DFT results

Formula	Space group	Case	Theory	Remark	Result
MgPdGa (100) surface	Pnma, orthorhombic	5.8 Å thin film	r2SCAN+rVV10+SOC	-	density of states within about 0.2 eV of the Fermi energy 0.451 states/eV per atom
ScInGaCrO6	R3, rhombohedral	-	DFT-r2SCAN	-	hole effective mass (harmonic mean over directions) 4.249 m_0; shear modulus (VRH average) 89.27 GPa; E_VRH 233.9 GPa; C11 342.5 GPa; C12 169.2 GPa; C13 134.3 GPa
Zr3N	R-3c	(10-10) surface, 8.1 Å film	MACE-MPA-0 (machine-learned potential)	-	γ_surf 1.91 J/m²
Hf4Se (100) surface	I-42d, tetragonal	16.5 Å thin film	HSEsol	-	calculated electronic band gap 0.00 eV
BaSrCuGe (11-20) surface	R3m, rhombohedral	6.5 Å thin film	EV93	-	work function φ 2.33 eV
ZrNi5Al4	P4/mmm	-	r2SCAN+rVV10	-	mean atomic volume 12.5 Å^3/atom
Mg3ZnO4	C2/m, monoclinic	neutral zinc vacancy (VZn), 32-atom simulation cell	DFT-PBEsol	-	calculated maximum gap around the Fermi energy 2.702 eV; calculated HOMO-LUMO gap 0.000 eV
AuAg2	I4_1/amd, tetragonal	neutral silver vacancy (VAg) (next to 8 Ag and 4 Au), 24-atom simulation cell	DFT-r2SCAN	-	avg. 1NN radial relaxation around the defect (+ outward, − inward) -0.032 Å; maximum change in position of a host atom 0.076 Å
Sc3InN4	I4/mmm, tetragonal	silicon replacing indium (SiIn), on 1 of 4 sublattice sites	DFT-PBEsol	doubtful	net spin magnetization integrated over the cell 0.330 μ_B; max. atomic spin moment ms 0.038 μ_B
Zr2NiGe2	C2/m, monoclinic	-	DFT-PBEsol	-	K0 155 GPa
Rh5PdSe8	F222, orthorhombic	-	DFT-r2SCAN	-	density of states within about 0.4 eV of the Fermi energy 0.504 states/eV per atom
In2Ga2S5Se	C2, monoclinic	neutral sulfur vacancy (VS) (site 1 of 3), 30-atom simulation cell	DFT-PBEsol	-	calculated maximum gap around the Fermi energy 0.554 eV; calculated HOMO-LUMO gap 0.554 eV
Cu8Sn (001) surface	I4/mmm, tetragonal	3.7 Å thin film	DFT-r2SCAN	-	⟨dNN⟩ 2.466 Å; distance between the top and bottom atomic planes of the slab 2.649 Å; minimum interatomic distance 2.437 Å
CsLiPbSe2 (100) surface	C2/m, monoclinic	7.6 Å thin film	r2SCAN+rVV10	-	electron affinity (EA) 2.36 eV
Pd5Au2Cu	Pbam, orthorhombic	-	DFT-r2SCAN	-	density of states within about 0.4 eV of the Fermi energy 0.980 states/eV per atom
Sc4GaN5	I4/mmm, tetragonal	titanium replacing scandium (TiSc) (site 2 of 2), on 1 of 20 sublattice sites	DFT-r2SCAN	-	substitutional energy 0.46 eV
In2Al3Sb5 (010) surface	Imm2, orthorhombic	11.1 Å thin film	DFT-PBEsol	-	γ_surf 0.47 J/m²
Ta12Cr (10-11) surface	R-3m, rhombohedral	4.6 Å thin film	DFT-r2SCAN	-	⟨dNN⟩ 2.588 Å; distance between the top and bottom atomic planes of the slab 3.283 Å; minimum interatomic distance 2.393 Å
La5Ag4	C2/m, monoclinic	-	DFT-PBEsol	-	lowest zone-centre optic mode frequency (negative when imaginary) 32.15 cm-1
BaMgH4	Cmcm	(110) surface, 7.9 Å film	HISS	doubtful: it includes the strain energy of another functional's geometry	γ_surf 0.57 J/m²
CaMg3F8	Pm-3m	-	DFT-HSE06	-	calculated electronic band gap 8.48 eV
Pd8AuIn2 (001) surface	C2/m, monoclinic	18.1 Å thin film	DFT-HSE06	-	work function φ 4.45 eV
In3GaAs2P2	Pmm2, orthorhombic	-	DFT-r2SCAN	-	cell parameter a 4.165 Å; cell length b 4.154 Å; c 11.84 Å; ρ_calc 5.074 g/cm³; ⟨dNN⟩ 2.530 Å; average distance between P and its 4 nearest neighbours 2.526 Å
W2SeTe3	P2/m, monoclinic	sheet, 4-layer	DFT-r2SCAN	-	hole effective mass (harmonic mean over directions) 1.444 m_0